Simulation summary

hexagonal molybdenum phosphide; GGA-PBEsol; electronic density of states near the Fermi level (within about 0.2 eV) 0.385 states/eV per atom; mean magnitude of the group velocity on the Fermi surface 6.291 10⁵ m/s
NbW3S8 (P-6m2); GFN1-xTB (tight binding) (remark: without LO-TO splitting); maximum zone-center phonon frequency (no LO-TO splitting) 446 1/cm